1. monoclinic SnTa3CGe3 (Cm, No. 8): SevenNet-0 (machine-learned potential) (remark: doubtful: it relaxed to a cell whose proportions differ from the given one's by over 8%) V/N 17.2 A^3/atom
2. tetragonal SrCaZrTiO6 (P4/n, No. 85): DFT-PBE energy difference ΔE with respect to the I-4 ordered configuration 2.336 meV/atom